First-principles data

the FrGaP (100) surface (Immm) (5.8 Å thin film) was studied in PET-MAD-S 1.6 (machine-learned potential), where its surface energy equals 0.64 J/m². C_N (site 5 of 6) in ScIn4GaN6 (Cm) (substituted fraction x = 1/18) was studied in r2SCAN+rVV10, where its net spin moment of the cell equals 1 μB and its largest spin moment on one atom equals 0.542 μB. Ni_Al in AgZn2AlSe4 (I-42m) (substituted fraction x = 1/5) was studied in r²SCAN, where its net spin moment of the cell equals 3 μB and its largest spin moment on one atom equals 1.467 μB. Within HSE, the (010) surface of NbMoAl6 (C2/m) (7.7 Å film) is found to have a work function of 4.44 eV. Within r²SCAN, Ga substituting for Ge in Ba2Mg6Ge3 (P31m) (1 in 9) is found to have a density of states within about 0.4 eV of the Fermi level of 0.363 states/eV per atom. Fe_Mn in a sheet of MnS2 (doped with 25% iron) was studied in r2SCAN+rVV10, where its work function equals 5.92 eV. Within HSE, the Y4AgAl3 (110) surface (P4/mmm) (5.0 Å thin film) is found to have a work function of 3.10 eV. BaCaTe2 (R-3m) was studied in B3LYP, where its calculated band gap equals 2.71 eV. FeCoPd4Ni10 (C2/m) was studied in r²SCAN, where its density of states within about 0.4 eV of the Fermi level equals 0.980 states/eV per atom, its spin polarisation near the Fermi level equals -66.64 %, its largest spin moment on one atom equals 3.118 μB and its energy of mixing from CoPd2Ni5 and FePd2Ni5 in the Immm structure equals -3.968 meV/atom. MnTi2S4 (C2/m) was studied in GGA-PBEsol, where its volume equals 15.9 Å³ per atom. CsGeBrI2 (P1) was studied in GGA-PBEsol, where its calculated widest gap near the Fermi level equals 0.467 eV and its calculated gap between filled and empty levels equals 0.467 eV. Within r2SCAN+D3(BJ), a neutral S vacancy (site 5 of 6) in Ta3WS6Te2 (P1) (24-atom cell) is found to have a density of states within about 0.4 eV of the Fermi level of 0.496 states/eV per atom. Within r²SCAN, Ca2Ni (Pnma) is found to have a volume of 29.1 Å³ per atom. CsRbH2Br3Cl (C2) was studied in r2SCAN50, where its calculated band gap equals 8.00 eV. PdAuAg4 (C2/m) was studied in LDA, where its density of states within about 0.4 eV of the Fermi level equals 0.289 states/eV per atom. The (10-10) surface of BaTaSe3 (P63/mmc) (12.3 Å film) was studied in GAM, where its density of states within about 0.2 eV of the Fermi level equals 0.404 states/eV per atom. 4H hexagonal Ag was studied in r2SCAN+rVV10+SOC (remark: doubtful), where its density of states within about 0.4 eV of the Fermi level equals 0.279 states/eV per atom. The (110) surface of Zr4TiN5 (I4/m) (5.0 Å film) was studied in HSE03, where its density of states within about 0.2 eV of the Fermi level equals 0.390 states/eV per atom. Ge_Ag (q = 0) (10-fold site) in Ag5Ge2O6 (P-31m) (calculated in a cell of 39 atoms) was studied in r²SCAN, where its density of states within about 0.4 eV of the Fermi level equals 0.158 states/eV per atom. Within vdW-DF3-opt2, a two-dimensional (2D) nanosheet of Ti2PS2 (R-3m) (3L) is found to have a cleavage energy of 0.45 J/m². Within r2SCAN+SOC, the LaBi3 (100) surface (I4/mmm) (7.1 Å thin film) is found to have a work function of 3.71 eV. Within r2SCAN+rVV10, Y2MnAsO8 (I-4m2) is found to have a largest spin moment on one atom of 1.532 μB. Within PBEsol+D3(BJ), a thin film exposing the (010) face of La6Ag5Al (≈8-Å-thick layer, film plane {110} in the underlying cubic frame, outermost Ag exchanged for Au) is found to have a calculated band gap of 0.00 eV. Ta_Au in β-Ti3Au (Pm-3n) (substituted fraction x = 1/8) was studied in HSE, where its density of states within about 0.4 eV of the Fermi level equals 0.769 states/eV per atom.